RuNiAl2 (space group P4/mmm, #123) (+3.6% uniaxial deformation along [001], cell otherwise fixed) was studied in PBE (remark: doubtful: it includes the strain energy of another functional's geometry), where its energy relative to the unstrained cell equals -12.82 meV/atom.
Within PET-OMat-S (machine-learned potential), Hf2CoCuSn2 (space group P3m1, #156) is found to have an energy of formation of -0.36 eV/atom.